Simulation summary

Task: estimate the r2SCAN+rVV10 result for Sr5Mg8Hg4PbAs12 (space group C2/m).
Answer: formation enthalpy -0.85 eV/atom

Task: estimate the r²SCAN result for BeMgSi2As4 (space group I-4, tetragonal).
Answer: formation enthalpy -0.31 eV/atom

Q: What does r²SCAN give for Re2Mg5N8 (space group Pm, monoclinic)?
A: The formation enthalpy is -0.76 eV/atom.

Q: What does r2SCAN+rVV10 give for AgCa2Sb (space group Fm-3m, cubic)?
A: The formation enthalpy is -0.76 eV/atom.

Q: What does r²SCAN give for Pb26CsHSe26 (space group Fm-3m, cubic)?
A: The formation enthalpy is -0.65 eV/atom.

As measured, Ta2O5 (phase not stated) has a formation enthalpy of -2050 kJ/mol (293 K).
Task: estimate the r²SCAN result for tantalum pentoxide (space group C2/m, monoclinic).
Answer: formation enthalpy -3.05 eV/atom

Q: What does B3LYP give for LiCd11Zn11BO24 (space group P1)?
A: The formation enthalpy is -1.43 eV/atom.

Q: What does r2SCAN+rVV10 give for BC2N (space group Pmm2, orthorhombic)?
A: The formation enthalpy is -0.51 eV/atom.

Q: What does r²SCAN give for Th2Ge2SiTe (space group Ama2, orthorhombic)?
A: The formation enthalpy is -0.86 eV/atom.

Q: What does r2SCAN+rVV10 give for LuPb5KO12 (space group C2/m, monoclinic)?
A: The formation enthalpy is -1.46 eV/atom.

Task: estimate the r²SCAN result for Ti3Bi3O11 (space group Pn-3, cubic).
Answer: formation enthalpy -2.31 eV/atom

Task: estimate the r2SCAN+U result for FeHf(BO3)2 (space group P-1).
Answer: formation enthalpy -2.82 eV/atom

Q: What does r²SCAN give for Zr32N43 (space group C2/m)?
A: The formation enthalpy is -1.75 eV/atom.

Q: What does r²SCAN give for Tl5Rh6Ta (space group Cmmm, orthorhombic)?
A: The formation enthalpy is -0.04 eV/atom.

Q: What does r2SCAN+rVV10 give for InCsAs (space group Immm, orthorhombic)?
A: The formation enthalpy is -0.48 eV/atom.

Task: estimate the r²SCAN result for CaSi2S5 (space group Cmce, orthorhombic).
Answer: formation enthalpy -1.18 eV/atom

Q: What does r2SCAN+rVV10 give for TlGa3B4O12 (space group R-3c, rhombohedral)?
A: The formation enthalpy is -2.21 eV/atom.

Task: estimate the r²SCAN result for B3S4I (space group P3121).
Answer: formation enthalpy -0.43 eV/atom

Q: What does vdW-DF-cx give for SmLiSi (space group P4/nmm, tetragonal)?
A: The formation enthalpy is -0.55 eV/atom.

Q: What does PBEsol give for Sn2AlNi2 (space group P-3m1, trigonal)?
A: The formation enthalpy is -0.25 eV/atom.

Q: What does r2SCAN+rVV10 give for Al17ZnTiAs19 (space group P1, triclinic)?
A: The formation enthalpy is -0.57 eV/atom.

Q: What does r2SCAN+U give for La7Ni8HfO32 (space group P1, triclinic)?
A: The formation enthalpy is -1.92 eV/atom.

Q: What does r2SCAN+rVV10 give for Bi16Te23 (space group R3m, rhombohedral)?
A: The formation enthalpy is -0.23 eV/atom.

Q: What does r2SCAN+rVV10 give for HgAg2GeTe4 (space group I-42m, tetragonal)?
A: The formation enthalpy is -0.08 eV/atom.